Simulation summary

1. La5Ir2O12 in C2/m: r2SCAN largest atom-resolved magnetic moment 0.60 μ_B, spontaneous magnetization 0.00 T, energetic preference for ferromagnetism over the lowest-lying alternative ordering -31 meV per magnetic atom
2. IrNiHf₄ in I422: r2SCAN (remark: the magnetic order is undecided) largest atom-resolved magnetic moment 0.08 μ_B, spontaneous magnetization 0.05 T, modulus of the electron spin polarization P(E_F) 5 %
3. Bi₂MgLa in P4/nmm: r2SCAN+rVV10 largest atom-resolved magnetic moment 0.13 μ_B, spontaneous magnetization 0.04 T, modulus of the electron spin polarization P(E_F) 39 %
4. Ti₂Cu₂La₂Ba₂O₁₁ in P4/mmm: r2SCAN largest atom-resolved magnetic moment 0.50 μ_B, spontaneous magnetization 0.00 T
5. AlInSc₂ in P4/mmm: r2SCAN largest atom-resolved magnetic moment 0.30 μ_B, spontaneous magnetization 0.00 T, modulus of the electron spin polarization P(E_F) 0.00 %, energetic preference for ferromagnetism over the lowest-lying alternative ordering -8 meV per magnetic atom
6. MnFeCo2 in Fm-3m: r2SCAN largest atom-resolved magnetic moment 3.15 μ_B, spontaneous magnetization 2.31 T, modulus of the electron spin polarization P(E_F) 21 %, energetic preference for ferromagnetism over the lowest-lying alternative ordering 260 meV per magnetic atom
7. CoFeAs in P6̄2m: r2SCAN (remark: the magnetic order is undecided) largest atom-resolved magnetic moment 2.81 μ_B, spontaneous magnetization 0.00 T, modulus of the electron spin polarization P(E_F) 0.00 %, energetic preference for ferromagnetism over the lowest-lying alternative ordering -5 meV per magnetic atom
8. CaV3O8 in C2/m: r2SCANh (remark: the magnetic order is undecided) largest atom-resolved magnetic moment 0.77 μ_B, spontaneous magnetization 0.07 T, energetic preference for ferromagnetism over the lowest-lying alternative ordering 0.0 meV per magnetic atom
9. copper(II) triflate in P1̄: r2SCAN+U+rVV10 largest atom-resolved magnetic moment 0.78 μ_B, spontaneous magnetization 0.00 T, energetic preference for ferromagnetism over the lowest-lying alternative ordering -4 meV per magnetic atom
10. RuCr₂ in I4/mmm: r2SCAN largest atom-resolved magnetic moment 2.23 μ_B, spontaneous magnetization 0.00 T, modulus of the electron spin polarization P(E_F) 0.00 %, energetic preference for ferromagnetism over the lowest-lying alternative ordering -171 meV per magnetic atom
11. Al₈Fe₄La in I4/mmm: r2SCAN largest atom-resolved magnetic moment 2.22 μ_B, spontaneous magnetization 0.00 T, modulus of the electron spin polarization P(E_F) 0.00 %, energetic preference for ferromagnetism over the lowest-lying alternative ordering -6 meV per magnetic atom
12. Co₂Fe₂MgHo in Imm2: r2SCAN+rVV10 (remark: 4f moments left out) largest atom-resolved magnetic moment 2.69 μ_B, spontaneous magnetization 0.97 T, modulus of the electron spin polarization P(E_F) 48 %, energetic preference for ferromagnetism over the lowest-lying alternative ordering 100 meV per magnetic atom